aluminum on gallium's site with extra fluorine near the interface of amorphous SiO2 on amorphous InGaZnO4, model 2, 6.4 Å into the a-InGaZnO4 from interface 1 by HISS (remark: one site in one model; the passivant doesn't stay bonded at the defect; includes a wider rearrangement of the stack; the same calculation in HSE06 missed its lab check) => defect level (+1/-1) above EV of a-InGaZnO4 1.87 eV